Simulation summary

Compound  Symmetry  System  Method  Remark  Theoretical Eg [eV]  observed
Zr₃C₂N(101̄0) surface  No. 164  11.4 Å film  r2SCAN+SOC  -  0.00  -
Pb₂CdSTe₂(101̄0) surface  No. 164  11.3 Å film  r2SCAN meta-GGA  -  0.53  -
NiB  No. 141  -  HSEsol  -  0.00  NiB (Cmcm): band gap = 0 eV (metallic, no gap)
LaIrRhSb₂  No. 129  -  HSE06 hybrid DFT  -  0.00  -
NpAsTe  No. 129  -  HSE06 hybrid DFT  -  0.00  -
La₃ZnAl₃Si₂  No. 189  -  HISS  -  0.00  -
Ca₂Au₆Sb  -  film, in (101̄0) orientation,, about 11 Å thick (on the ordered crystal's own axes), with Ag for the outermost Au  HSE06 hybrid DFT  -  0.00  -
SrRh₂Ga₂(100) surface  No. 129  8.7 Å film  HSE06 hybrid DFT  -  0.00  -
AgP2F12  P-1  -  HSE06+D3(BJ)  -  0.00  -
K₂IrCl₂Br₄  No. 12  -  HSE06 hybrid DFT  doubtful  0.84  -
HfTaAg(101) surface  No. 129  12.8 Å film  HSE06 hybrid DFT  -  0.00  -
Nb₅Mo₃(110) surface  No. 123  4.5 Å film  HSE06 hybrid DFT  -  0.00  -